Compound & Symmetry & Case & Theory & Theoretical minimum direct band gap [eV] \\
\hline
hexagonal Rb2Te & P6_3/mmc & under an applied pressure of 4.5 GPa & GGA-PBE & 2.165 \\